DFT results

When Ru3Ge (P63/mmc, no. 194) is calculated with r²SCAN, the average volume per atom is 13.7 A^3/atom. We ran PBEsol on the point defect Cu_Ag (9-fold site) in CaAg4Al6 (P-6m2, no. 187) (substituted fraction x = 1/12) and found that its energy of substitution is -0.53 eV. When Sb substituting for Bi in La3Sn4Bi (I4/mcm) (1 in 4) is calculated with r2SCAN+SOC, the electronic DOS in a window of about ±0.4 eV centered on the Fermi energy is 0.535 states/eV per atom. We ran r²SCAN on Ga2Al3P4As (Imm2, no. 44) and found that its formation enthalpy is -0.63 eV per atom. We ran vdW-DF2 on In substituting for Y in Y3BiO6 (R-3) (1 in 12) and found that its calculated largest energy gap near the Fermi level is 2.644 eV and its calculated HOMO-LUMO gap is 2.644 eV. We ran HSE06 on the (100) surface plane of Zr2N2O (I4/mmm, no. 139) (12.0 Å thin film) and found that its ionisation energy is 5.32 eV. In the lab, PbSnS3 (Pnma) shows a band gap of 1.05 eV (orthorhombic). When suredaite (PbSnS3) is calculated with HSE06, the calculated largest energy gap near the Fermi level is 1.606 eV and the calculated HOMO-LUMO gap is 1.606 eV. We ran r2SCAN+D4 on Ba2Sr2P2O (I4/mmm) and found that its calculated Eg (direct) is 0.916 eV. We ran PBEsol on BaGaAlSeS3 (Aem2, no. 39) and found that its bulk modulus B is 34 GPa. We ran BEEF-vdW on Ta2MnCuPt12 (I4/mmm) and found that its electronic DOS in a window of about ±0.4 eV centered on the Fermi energy is 0.626 states/eV per atom, its spin polarization around the Fermi energy is 8.14 % and its highest spin moment of any atom is 3.982 μ_B. When Ti12Al6C5N (P-31m) is calculated with PET-OMat-S (machine-learned potential), the transverse elastic wave velocity in the polycrystal is 5.228 km s⁻¹ and the ΘD (elastic) is 713.5 K. When Cs2AgIrCl6 (Fm-3m, no. 225) is calculated with r2SCAN+SOC, the electron effective mass is 0.44 m_0. We ran r²SCAN on the (11-20) surface plane of Nb4B2SnGe (P-6m2, no. 187) (6.5 Å thin film) and found that its electronic DOS in a window of about ±0.2 eV centered on the Fermi energy is 0.550 states/eV per atom. We ran PBEsol on TaWMo4 (Cmmm) and found that its electronic DOS in a window of about ±0.2 eV centered on the Fermi energy is 0.489 states/eV per atom, its Voigt–Reuss–Hill shear modulus is 125.2 GPa, its E_VRH is 326.6 GPa, its Poisson's ratio νH in the Hill approximation is 0.304, its vL (polycrystal) is 5.814 km s⁻¹ and its transverse elastic wave velocity in the polycrystal is 3.084 km s⁻¹. When Sr3Au2Sn2 (C2/m, no. 12) is calculated with r2SCAN+D3(BJ)-ATM, the average volume per atom is 30.4 A^3/atom. We ran r²SCAN on the point defect S_Se (site 2 of 2) in NaCrSe2 (R3m, no. 160) (substituted fraction x = 1/14) and found that its total magnetic moment per cell is 21 μ_B and its highest spin moment of any atom is 3.087 μ_B.